crystal  symmetry  functional  remark  mixing enthalpy with respect to P-6m2 Ni6TiGe4 and P-6m2 Ni6TiSi4 [meV/atom]
orthorhombic Ni6TiSi3Ge  Amm2  r²SCAN-L  doubtful: it includes the strain energy of another functional's geometry  -5.639